First-principles data

Formula & Symmetry & Case & Method & Remark & Bulk modulus [GPa] \\
\hline
Nb$_2$Al & I4/mmm, #139 & - & PBEsol & - & 160 \\
Zr$_6$AlSnC$_2$ & Fm$\bar{3}$m, #225 & - & MACE-MPA-0 (machine-learned potential) & - & 130 \\
CaCoGe & Pnma, #62 & pressure: 6 GPa & HSE06 & - & 115 \\
Sr$_2$MgSe$_3$ & P$\bar{3}$m1, #164 & - & HSE06 & - & 50 \\
SrEu$_4$Ag$_5$ & P4/mmm, #123 & - & PBEsol & - & 42 \\
Fe$_{11}$Si$_5$ & Pm$\bar{3}$m, #221 & - & PBEsol & - & 260 \\
Ag2CdSiSe3Te & Cm & - & MACE-MPA-0 (machine-learned potential) & - & 41 \\
Hf$_5$ZrO$_3$ & R3, #146 & - & MACE-MPA-0 (machine-learned potential) & - & 160 \\
Ru$_2$Te & P6$_3$/mmc, #194 & - & SevenNet-l3i5 (machine-learned potential) & - & 152 \\
Pd$_5$Co$_2$Sn & I4/mmm, #139 & - & PBEsol & - & 191 \\
Ru$_3$GaC & Pm$\bar{3}$m, #221 & - & MACE-MPA-0 (machine-learned potential) & - & 311 \\
Fe$_3$Au$_8$ & C2/m, #12 & cell parameters taken from Fe$_3$Pd$_8$ & EAM (force field) & - & 253 \\
Fe$_2$Mn & P$\bar{3}$m1, #164 & - & LDA & - & 254 \\
CuNi$_5$Al$_2$ & I4/mmm, #139 & - & EAM (force field) & - & 97 \\
Ti$_5$Ni$_4$Pt & P4/mmm, #123 & - & EAM (force field) & doubtful: it relaxed to a cell whose proportions differ from the given one's by over 8% & 132 \\
Al4BP5 & I-4m2 & on the lattice of Ga4BP5 & MACE-MPA-0 (machine-learned potential) & - & 99 \\
Zr$_3$ScPt$_4$Pd$_8$ & I4/mmm, #139 & - & PET-OMat-S (machine-learned potential) & - & 177 \\
CaOsCoC$_2$ & I$\bar{4}$m2, #119 & - & PBEsol & - & 131 \\
PdCo$_3$GeSi$_3$ & R3, #146 & - & PET-OMat-S (machine-learned potential) & - & 182 \\
Sr$_2$ZrO$_2$S$_2$ & I4/mmm, #139 & - & PBEsol & - & 90 \\
PtAgCu$_2$ & Pmm2, #25 & - & SevenNet-0 (machine-learned potential) & - & 142 \\
MoTi$_4$N$_5$ & I4/mmm, #139 & - & HSE06 & - & 324 \\
BiSb$_5$Te$_9$ & P3m1, #156 & - & r²SCAN+D3(BJ) & - & 31 \\
MgHfNi$_4$ & F$\bar{4}$3m, #216 & - & PBEsol & - & 174 \\
NbNi3 & Pmmn & - & SevenNet-l3i5 (machine-learned potential) & - & 199 \\
BaSnBi$_2$ & Cmcm, #63 & - & MACE-MPA-0 (machine-learned potential) & - & 32 \\
Cu$_5$Al$_3$ & P3m1, #156 & - & r2SCAN & - & 128 \\
chalcopyrite LiInTe2 & I-42d & - & r2SCAN & - & 26 \\
Na$_2$HI & P4/mmm, #123 & - & LDA & - & 20 \\
Au2InSn & R-3m & - & MACE-MPA-0 (machine-learned potential) & doubtful: it relaxed to a cell whose proportions differ from the given one's by over 8% & 55 \\
Cd$_2$Hg$_2$STe$_3$ & R3m, #160 & - & Stillinger-Weber (force field) & - & 47 \\
GeSi4 & I41/amd & - & GFN1-xTB (tight binding) & - & 82 \\